When filled skutterudite LaFe4As12 (space group Im-3) is calculated with r2SCAN, the maximum arsenic nuclear quadrupole resonance (NQR) frequency is 58.6 MHz.

We ran r2SCAN on tetragonal Be2Rh2Li (space group P4/mbm, #127) and found that its maximum beryllium nuclear quadrupole resonance (NQR) frequency is 0.044 MHz.

When double perovskite ErBa2SbO6 is calculated with r2SCAN, the maximum oxygen nuclear quadrupole resonance (NQR) frequency is 1.24 MHz.

When cubic Rh4Pd3CaO12 (space group Im-3, #204) is calculated with r2SCAN, the maximum oxygen nuclear quadrupole resonance (NQR) frequency is 1.73 MHz.

When NaBa2TcH6 (space group Fm-3m) is calculated with r2SCAN, the maximum hydrogen nuclear quadrupole resonance (NQR) frequency is 0.043 MHz.

We ran r2SCAN on Ra2SrTeO6 (space group Fm-3m) and found that its maximum oxygen nuclear quadrupole resonance (NQR) frequency is 1.77 MHz.

When cubic NaCs2SbBr6 (space group Fm-3m, #225) is calculated with r2SCAN+rVV10, the maximum bromine nuclear quadrupole resonance (NQR) frequency is 87.3 MHz.

We ran r2SCAN on cubic NbLuBa2O6 (space group Fm-3m, #225) and found that its maximum oxygen nuclear quadrupole resonance (NQR) frequency is 0.106 MHz.

When rhombohedral YCaAsSe (space group R3m, #160) is calculated with r2SCAN+rVV10, the maximum arsenic nuclear quadrupole resonance (NQR) frequency is 5.97 MHz, the selenium electric field gradient (V_zz) is -1.44 ×10²¹ V/m² and the selenium electric field gradient (EFG) asymmetry parameter is 0.00.

We ran r2SCAN+U on cubic TaUK2O6 (space group Fm-3m, #225) and found that its maximum oxygen nuclear quadrupole resonance (NQR) frequency is 0.314 MHz.

When cubic disilver chromate (space group Fd-3m, #227) is calculated with r2SCAN, the maximum oxygen nuclear quadrupole resonance (NQR) frequency is 0.869 MHz.

When Ba2SmNbO6 (space group Fm-3m) is calculated with r2SCAN, the maximum oxygen nuclear quadrupole resonance (NQR) frequency is 0.319 MHz.

We ran r2SCAN on trigonal K2NaAg3C6N6 (space group P-31m, #162) and found that its maximum nitrogen nuclear quadrupole resonance (NQR) frequency is 3.02 MHz.

When Ra2InNbO6 (space group Fm-3m) is calculated with r2SCAN, the maximum oxygen nuclear quadrupole resonance (NQR) frequency is 0.799 MHz.

When cubic CoK2RbH6 (space group Fm-3m, #225) is calculated with r2SCAN, the maximum hydrogen nuclear quadrupole resonance (NQR) frequency is 0.062 MHz.

When cubic ReCeCaH6 (space group F-43m, #216) is calculated with r2SCAN, the maximum hydrogen nuclear quadrupole resonance (NQR) frequency is 0.047 MHz.

We ran r2SCAN on Sr2MgMoO6 (space group Fm-3m) and found that its maximum oxygen nuclear quadrupole resonance (NQR) frequency is 0.031 MHz.

When cubic CaBa2AsO6 (space group Fm-3m, #225) is calculated with r2SCAN, the maximum oxygen nuclear quadrupole resonance (NQR) frequency is 1.26 MHz.

We ran r2SCAN+rVV10 on cubic Cs2NaCmCl6 (space group Fm-3m, #225) and found that its maximum chlorine nuclear quadrupole resonance (NQR) frequency is 2.64 MHz.

When cubic NaFr2SbCl6 (space group Fm-3m, #225) is calculated with r2SCAN+rVV10, the maximum chlorine nuclear quadrupole resonance (NQR) frequency is 10.2 MHz.

We ran r2SCAN on cubic Fe4ScAs12 (space group Im-3, #204) and found that its maximum arsenic nuclear quadrupole resonance (NQR) frequency is 59.7 MHz.

When cubic HgSrCs2Cl6 (space group Fm-3m, #225) is calculated with r2SCAN+rVV10, the maximum chlorine nuclear quadrupole resonance (NQR) frequency is 8.31 MHz.

When cubic TiInBa2O6 (space group Fm-3m, #225) is calculated with r2SCAN, the maximum oxygen nuclear quadrupole resonance (NQR) frequency is 0.611 MHz.

We ran r2SCAN+rVV10 on Rb2LiLuBr6 (space group Fm-3m) and found that its maximum bromine nuclear quadrupole resonance (NQR) frequency is 39.7 MHz.

We ran r2SCAN on cubic IrLaRa2O6 (space group Fm-3m, #225) and found that its maximum oxygen nuclear quadrupole resonance (NQR) frequency is 1.16 MHz.

We ran r2SCAN on cubic SnFe4As12 (space group Im-3, #204) and found that its maximum arsenic nuclear quadrupole resonance (NQR) frequency is 63.0 MHz.

We ran r2SCAN on YMgCu2Ga2 (space group P-3m1) and found that its maximum copper nuclear quadrupole resonance (NQR) frequency is 4.79 MHz, its gallium electric field gradient (V_zz) is 6.72 ×10²¹ V/m², its gallium electric field gradient (EFG) asymmetry parameter is 0.00, its size of the Ga NMR quadrupolar coupling C_Q is 27.8 MHz and its maximum gallium nuclear quadrupole resonance (NQR) frequency is 13.9 MHz.

When Hg3ZrO2F6 (space group P-3m1) is calculated with r2SCAN+rVV10, the maximum oxygen nuclear quadrupole resonance (NQR) frequency is 2.12 MHz, the fluorine electric field gradient (V_zz) is 2.94 ×10²¹ V/m² and the fluorine electric field gradient (EFG) asymmetry parameter is 0.84.

When NaIrCdH6 (space group F-43m) is calculated with r2SCAN, the maximum hydrogen nuclear quadrupole resonance (NQR) frequency is 0.063 MHz.

We ran r2SCAN+rVV10 on cubic GaInCs2Br6 (space group Fm-3m, #225) and found that its maximum bromine nuclear quadrupole resonance (NQR) frequency is 107 MHz.

We ran r2SCAN on CaYGa4 (space group P6/mmm) and found that its maximum gallium nuclear quadrupole resonance (NQR) frequency is 5.24 MHz.

When cubic PaGdRa2O6 (space group Fm-3m, #225) is calculated with r2SCAN, the maximum oxygen nuclear quadrupole resonance (NQR) frequency is 0.433 MHz.